CdMnO3 [R-3] | DFT-PBE | theoretical minimum vertical gap between the valence and conduction bands 1.50 eV